Calculated properties

* N1 Ti1 [No. 225], A step (close-packed, with a square microfacet) on the N-ended (111) surface, unreconstructed, one layer high, from the vicinal (335) surface with terraces 9.5 Å wide, lowest-energy edge termination in PBEsol at midway chemical potentials, whose least coordinated atom is N with 3 neighbours, with 0.33 fewer N atoms per period than the crystal and its terraces would have, mean over the N atoms with 3 neighbours within 2.53 Å: DFT (PBEsol) outward displacement from the bulk site (normal to the vicinal surface) -0.20 Å, mean change in its bond lengths from the bulk -9.6 %
* Si2 W1, step along [3-31] on the (110) surface, C11b structure, unreconstructed, one layer high, from the vicinal (4 3 -3) surface with terraces 7.9 Å wide, mean over the Si atoms with 9 neighbours within 3.13 Å: DFT (PBEsol) outward displacement from the bulk site (normal to the vicinal surface) 0.16 Å, mean change in its bond lengths from the bulk 1.1 %
* Cu [No. 225], open step along [11-2] on the (111) surface, unreconstructed, one layer high, from the vicinal (243) surface with terraces 7.6 Å wide, for the Cu atom with 11 neighbours within 3.03 Å: DFT (PBEsol) outward displacement from the bulk site (normal to the vicinal surface) 0.03 Å, mean change in its bond lengths from the bulk -0.2 %, centre of its occupied d states (relative to the Fermi level) -2.82 eV
* Mo1 Si2 [No. 139], (112)-oriented surface, C11b structure, 15.7 Å slab, relaxed in the 1×1 cell, cut between atomic planes 0.67 Å apart, with Si outermost on both sides, for the Mo atom 0.78 Å below the outermost atom: DFT (r2SCAN) outward displacement from the bulk site -0.08 Å, lateral displacement from the bulk site 0.07 Å, Bader charge 0.22 e, shortest Mo-Si distance 2.488 Å
* MgF2 [P42/mnm], (001) surface, rutile-type structure, 18.2 Å slab, relaxed in the 1×1 cell, cut between atomic planes 1.52 Å apart, with Mg and F outermost on both sides, for the Mg atom 1.42 Å below the outermost atom: DFT (r2SCAN) outward displacement from the bulk site 0.13 Å, lateral displacement from the bulk site 0.00 Å, Bader charge 1.73 e, shortest Mg-F distance 1.955 Å
* Rh [No. 225], open step along [11-2] on the (111) surface, unreconstructed, one layer high, from the vicinal (132) surface with terraces 5.3 Å wide, for the Rh atom with 9 neighbours within 3.20 Å: DFT (PBEsol) outward displacement from the bulk site (normal to the vicinal surface) -0.05 Å, mean change in its bond lengths from the bulk -1.1 %, centre of its occupied d states (relative to the Fermi level) -2.62 eV
* Al1 Ru1 [No. 221], step along [011] on the Al-ended (100) surface, unreconstructed, one layer high, from the vicinal (6 -1 1) surface with terraces 12.6 Å wide, second lowest-energy edge termination in PBEsol at midway chemical potentials, whose least coordinated atom is Al with 4 neighbours, with 1 more Al atom per period than the crystal and its terraces would have, for the Ru atom with 11 neighbours within 3.09 Å: DFT (PBEsol) outward displacement from the bulk site (normal to the vicinal surface) 0.04 Å, mean change in its bond lengths from the bulk -1.4 %, centre of its occupied d states (relative to the Fermi level) -2.66 eV
* Ru [No. 194], step along [0001] on the (10-10) surface, unreconstructed, terrace ending in a close pair of planes, one layer high, from the vicinal (6-1-50) surface with terraces 14.8 Å wide, second lowest-energy edge termination in PBEsol, whose least coordinated atom is Ru with 5 neighbours, for the Ru atom with 11 neighbours within 3.15 Å: DFT (PBEsol) outward displacement from the bulk site (normal to the vicinal surface) 0.00 Å, mean change in its bond lengths from the bulk -0.1 %, centre of its occupied d states (relative to the Fermi level) -3.15 eV
* Ir [No. 225], (310)-oriented surface, 15.8 Å slab, relaxed in the 1×1 cell, cut between atomic planes 0.61 Å apart, for the outermost Ir atom: DFT (r2SCAN) outward displacement from the bulk site -0.18 Å, lateral displacement from the bulk site 0.02 Å, Bader charge -0.07 e, shortest Ir-Ir distance 2.581 Å
* Al1 Ni1 [No. 221], step along [011] on the Al-ended (100) surface, unreconstructed, one layer high, from the vicinal (6 -1 1) surface with terraces 12.2 Å wide, third lowest-energy edge termination in PBEsol at midway chemical potentials, whose least coordinated atom is Al with 4 neighbours, with 1 more Al atom per period than the crystal and its terraces would have, for the Ni atom with 11 neighbours within 2.98 Å: DFT (PBEsol) outward displacement from the bulk site (normal to the vicinal surface) -0.03 Å, mean change in its bond lengths from the bulk -1.2 %, centre of its occupied d states (relative to the Fermi level) -2.54 eV
* MgO [Fm-3m], (210) surface, 15.9 Å slab, relaxed in the 1×1 cell, cut between atomic planes 0.94 Å apart, with Mg and O outermost on both sides, for the Mg atom 1.77 Å below the outermost atom: DFT (r2SCAN) outward displacement from the bulk site 0.12 Å, lateral displacement from the bulk site 0.00 Å, Bader charge 1.67 e, shortest Mg-O distance 2.003 Å
* Co1 Si2, B step (close-packed, with a triangular microfacet) on the (111) surface, fluorite structure, unreconstructed, terrace ending in a whole Si-Co-Si layer, one layer high, from the vicinal (553) surface with terraces 14.1 Å wide, third lowest-energy edge termination in PBEsol at midway chemical potentials, whose least coordinated atom is Co with 4 neighbours, with 1 fewer Si atom per period than the crystal and its terraces would have, for the Si atom with 7 neighbours within 2.76 Å: DFT (PBEsol) outward displacement from the bulk site (normal to the vicinal surface) -0.02 Å, mean change in its bond lengths from the bulk 0.7 %